1. a-Al₂O₃ with a surface OH coverage of 7.2 per nm², reaction SiHCl3 → SiHCl2* + Cl*, 1.11 nm² cell: optB88-vdW//r2SCAN+rVV10 (remark: r2SCAN+rVV10 missed its lab check on barriers; one patch of a glass that a learned potential made; other bonds change too; the slab has a lower form) transition-state energy referenced to the reactants at infinite separation -0.76 eV
2. a-SiO₂ with a surface OH coverage of 4.1 per nm², reaction O-H* + HfCp(NMe2)3 → O-Hf(C5H5)(NMe2)2* + HNMe2 (HfCp(NMe2)3 = (cyclopentadienyl)tris(dimethylamido)hafnium) at a full inhibitor layer of butyltrihydroxysilane (bound by Si(nBu)(OH)3 + H* → SiC4H11O2* + H2O; 2.8 per nm²), 1.45 nm² cell: ωB97M-V//r2SCAN+rVV10 (remark: not checked against measurements; an unconfirmed saddle; one patch of a glass that a learned potential made; the slab has a lower form) transition-state energy referenced to the reactants at infinite separation -0.14 eV, activation barrier relative to the adsorbed state 0.99 eV, ETS(inhibited) − ETS(uninhibited), each at its best site 1.57 eV
3. amorphous HfO2, reaction Hf-O + H2O → Hf-OH + H-O of one molecule with one Hf-O bond, at one 2.2 Å bond picked as typical, with the attacked Hf bonded to 6 O, and the leaving O to 4 Hf at angles of 99°, 102° and 105° to the bond: rev-vdW-DF2 on r2SCAN+rVV10 geometries (remark: barely checked against measurements; a learned potential made the glass; other bonds change too; probably about 0.2 eV too low, to judge by coupled cluster on molecules; the search is unsure in glasses with a metal; the attacked bond doesn't fully break; a higher saddle may lie on the way) E(TS) − E(free molecule) − E(empty glass) 1.76 eV
4. bare ruthenium(0001), reaction HfCl4 → HfCl3* + Cl* at a full inhibitor layer of iodoethane (bound by EtI → C2H4* + I* + ½ H2; 2.5 per nm²), 1.57 nm² cell: optB88-vdW//r2SCAN+rVV10 (remark: not checked against measurements; an unconfirmed saddle; the inhibitors move aside, over an unknown barrier) transition-state energy referenced to the reactants at infinite separation 0.42 eV, activation barrier relative to the adsorbed state 0.84 eV, ETS(inhibited) − ETS(uninhibited), each at its best site 2.66 eV
5. bare copper(111), reaction [C4H9S]* + CoCp2 → C5H5* + [C4H9S]Co(C5H5) (CoCp2 = bis(cyclopentadienyl)cobalt) at a full inhibitor layer of butanethiol (bound by BuSH → C4H9S* + ½ H2; 6.1 per nm²), less one molecule per cell,, 1.48 nm² cell: r2SCAN+rVV10 (remark: not checked against measurements; a lower path may exist; an inhibitor lifts off the surface, over an unknown barrier; an unconfirmed saddle) transition-state energy referenced to the reactants at infinite separation 1.84 eV, activation barrier relative to the adsorbed state 2.46 eV
6. amorphous Si3N4 with 4.3 NH2 and 4.3 NH per nm², reaction N-H* + HfCp2Cl2 → N-Hf(C5H5)Cl2* + CpH (HfCp2Cl2 = dichlorobis(cyclopentadienyl)hafnium), 1.16 nm² cell: optB88-vdW//r2SCAN+rVV10 (remark: r2SCAN+rVV10 missed its lab check on barriers; a higher saddle may lie on the way; its edge-sharing tetrahedra may be unusually reactive; one patch of a glass that a learned potential made; the slab has a lower form) transition-state energy referenced to the reactants at infinite separation 0.55 eV
7. bare tungsten(110), reaction ZrCl4 → ZrCl3* + Cl* at a full inhibitor layer of aniline (bound by aniline → C6H6N* + ½ H2; 2.0 per nm²), less one molecule per cell,, 1.48 nm² cell: r2SCAN+rVV10 (remark: not checked against measurements) transition-state energy referenced to the reactants at infinite separation -3.60 eV, activation barrier relative to the adsorbed state 0.23 eV, reaction energy from the separated reactants to the adsorbed products -3.61 eV